BaPtAuBiSb (space group P21/m)
functional: r2SCAN
mean distance from Bi to its 5 nearest neighbours: 2.895 Å